Au substituting for Si at the Σ5 (001) twist grain boundary in diamond-cubic Si, q = 0, boundary area per solute 1.48 nm² | DD-PBE0 (remark: not checked against measurements) | segregation energy at the most stable site, relative to a substitutional site in bulk Si (negative = favorable segregation): -1.01 eV